{"formula": "Fe10W2Y", "sg": "Immm", "xc": "r2SCAN", "resistivity times mean free path along worst axis [×10⁻¹⁶ Ω m²]": 26.3, "spin polarisation of current [%]": 28}
{"formula": "V5CoRu6", "sg": "Cmmm", "xc": "r2SCAN", "resistivity times mean free path along worst axis [×10⁻¹⁶ Ω m²]": 16.6, "spin polarisation of current [%]": -32}